Calculated properties

Crystal, Symmetry, System, Method, Remark, Result
monoclinic C3Ge4Si3, #8, "neutral vacant Ge site (next to 1 C), 30-atom cell", r2SCAN, doubtful: the cell's symmetry or starting geometry may have kept it from a lower structure, mean outward NN displacement Δr around the defect 0.262 Å; maximum atomic displacement in the host lattice 0.486 Å
tetragonal FeNi5Pd2, #139, "neutral vacant Pd site, 32-atom cell", r2SCAN, -, mean outward NN displacement Δr around the defect -0.053 Å; maximum atomic displacement in the host lattice 0.146 Å
tetragonal Cu2HfSn4Zr, #99, "neutral vacant Zr site, 32-atom cell", r2SCAN, -, mean outward NN displacement Δr around the defect -0.004 Å; maximum atomic displacement in the host lattice 0.153 Å
monoclinic Si6Sn, #12, "neutral vacant Sn site, 42-atom cell", PBEsol, -, mean outward NN displacement Δr around the defect -0.648 Å; maximum atomic displacement in the host lattice 0.764 Å
cubic Br3Ca3Sb, #221, "neutral vacant Ca site, 28-atom cell", r2SCAN, -, mean outward NN displacement Δr around the defect 0.037 Å; maximum atomic displacement in the host lattice 0.130 Å
monoclinic HfSe3TeZr, #6, "neutral Se on the Te site (next to 1 Hf and 2 Zr), 24-atom cell", r²SCAN+D3(BJ), -, mean outward NN displacement Δr around the defect -0.042 Å; maximum atomic displacement in the host lattice 0.071 Å
orthorhombic ordered In0.875Al0.125Sb, #38, "neutral Al on the In site (site 2 of 4), 32-atom cell", r2SCAN, -, mean outward NN displacement Δr around the defect -0.124 Å; maximum atomic displacement in the host lattice 0.131 Å
rhombohedral N5NbTi2Zr2, #160, "neutral Nb on the Ti site (site 2 of 2), 40-atom cell", r2SCAN, -, mean outward NN displacement Δr around the defect 0.041 Å
tetragonal CoIr8, #139, "neutral vacant Ir site (next to 1 Co and 11 Ir), 27-atom cell", r2SCAN, -, mean outward NN displacement Δr around the defect -0.028 Å; maximum atomic displacement in the host lattice 0.047 Å
trigonal barium cuprate, #152, "neutral vacant Ba site, 36-atom cell", r2SCAN, doubtful: the result may have an error that comes from the set-up or the analysis, mean outward NN displacement Δr around the defect 0.259 Å
monoclinic CoFe2Ni2Pt5, #10, "neutral vacant Co site, 40-atom cell", PBEsol, -, mean outward NN displacement Δr around the defect -0.010 Å; maximum atomic displacement in the host lattice 0.089 Å
CaAuAs, P63mc, "neutral As-on-Au antisite, 24-atom cell", PBEsol, -, mean outward NN displacement Δr around the defect 0.116 Å; maximum atomic displacement in the host lattice 0.177 Å
trigonal AsGa6P4Sb, #156, "neutral vacant P site (site 4 of 4), 36-atom cell", r2SCAN, -, mean outward NN displacement Δr around the defect -0.199 Å; maximum atomic displacement in the host lattice 0.418 Å
tetragonal Au12InPd3, #123, "neutral In on the Pd site (site 1 of 2), 32-atom cell", r2SCAN, -, mean outward NN displacement Δr around the defect 0.025 Å; maximum atomic displacement in the host lattice 0.042 Å
Nb2MoCrN4, Pm, "neutral N vacancy (next to 3 Mo and 3 Nb), 32-atom cell", r2SCAN, -, mean outward NN displacement Δr around the defect 0.014 Å; maximum atomic displacement in the host lattice 0.064 Å
CaY2AlO, P4/mmm, "neutral Ca vacancy, 30-atom cell", r2SCAN, -, mean outward NN displacement Δr around the defect 0.029 Å; maximum atomic displacement in the host lattice 0.274 Å
tetragonal ordered Ga0.8Al0.2Sb, #119, "neutral Sb on the Al site, 50-atom cell", r2SCAN, -, mean outward NN displacement Δr around the defect 0.256 Å; maximum atomic displacement in the host lattice 0.257 Å
cubic Al3Pu, #221, "neutral vacant Pu site, 32-atom cell", PBEsol, not the ground state, mean outward NN displacement Δr around the defect -0.085 Å; maximum atomic displacement in the host lattice 0.085 Å
trigonal S4SnTi, #164, "neutral Ti on the Sn site, 36-atom cell", r²SCAN+D3(BJ), -, mean outward NN displacement Δr around the defect -0.086 Å; maximum atomic displacement in the host lattice 0.138 Å
tetragonal CoCuIn2, #123, "neutral vacant Co site, 32-atom cell", r2SCAN, -, mean outward NN displacement Δr around the defect -0.050 Å; maximum atomic displacement in the host lattice 0.114 Å
monoclinic ordered CdS0.4Se0.6, #8, "neutral vacant S site (site 2 of 2), 30-atom cell", HSE06, -, mean outward NN displacement Δr around the defect -0.209 Å; maximum atomic displacement in the host lattice 0.693 Å
orthorhombic Al3Nb12Ti, #47, "neutral vacant Nb site (site 2 of 5), 32-atom cell", r2SCAN, -, mean outward NN displacement Δr around the defect 0.013 Å; maximum atomic displacement in the host lattice 0.220 Å
tetragonal AgRuScZr, #99, "neutral vacant Zr site, 32-atom cell", r2SCAN, -, mean outward NN displacement Δr around the defect -0.054 Å; maximum atomic displacement in the host lattice 0.264 Å
monoclinic Al4Ga3N7, #12, "neutral vacant Al site (site 2 of 2), 42-atom cell", r2SCAN, -, mean outward NN displacement Δr around the defect 0.156 Å; maximum atomic displacement in the host lattice 0.184 Å
rhombohedral Cd3SeTe4Zn2, #160, "neutral vacant Zn site (site 1 of 2), 40-atom cell", r2SCAN, -, mean outward NN displacement Δr around the defect -0.107 Å; maximum atomic displacement in the host lattice 0.322 Å
hexagonal CHfSbZr, #186, "neutral Sb on the Hf site, 32-atom cell", r2SCAN, -, mean outward NN displacement Δr around the defect 0.134 Å; maximum atomic displacement in the host lattice 0.135 Å
tetragonal CdMgO4Zn2, #111, "neutral vacant Mg site, 32-atom cell", r2SCAN, -, mean outward NN displacement Δr around the defect 0.266 Å; maximum atomic displacement in the host lattice 0.310 Å
orthorhombic AgAu4Cu2, #55, "neutral Cu on the Ag site, 28-atom cell", r2SCAN, -, mean outward NN displacement Δr around the defect -0.173 Å; maximum atomic displacement in the host lattice 0.943 Å
trigonal ordered SnS1.2Se0.8, #156, "neutral vacant Sn site (site 1 of 5), 45-atom cell", r²SCAN+D3(BJ), -, mean outward NN displacement Δr around the defect 0.033 Å; maximum atomic displacement in the host lattice 0.943 Å
monoclinic HfN3TiZr, #10, "neutral vacant Ti site (site 1 of 2), 24-atom cell", r2SCAN, -, mean outward NN displacement Δr around the defect 0.107 Å; maximum atomic displacement in the host lattice 0.108 Å
orthorhombic Cd2S3SeZn2, #42, "neutral vacant S site (site 2 of 2), 32-atom cell", HSE06, -, mean outward NN displacement Δr around the defect -0.077 Å; maximum atomic displacement in the host lattice 0.588 Å
CoNi2Cu5, Pm, "neutral Ni-on-Cu antisite (next to 11 Cu and 1 Ni), 32-atom cell", r2SCAN, -, mean outward NN displacement Δr around the defect -0.011 Å; maximum atomic displacement in the host lattice 0.016 Å